DFT results

Formula	Symmetry	Case	Functional	Isotropic hyperfine interaction with the oxygen-17 nucleus [MHz]	¹⁷O anisotropic hfi parameter (A∥ − a)/2 [MHz]	Oxygen-17 quadrupole coupling constant (QCC) [MHz]	net unpaired spin inside the atomic Voronoi polyhedron [electrons]
α-quartz SiO2	P3221	C on O's site next to interstitial F, charge 0, spin 1/2, about C1 symmetry, nucleus: O with 2 Si at 1.61 to 1.62 Å, 3.47 Å from the atom with the most spin	PBEsol on HSE06 geometries	-2.17	-0.55	-5.17	0.006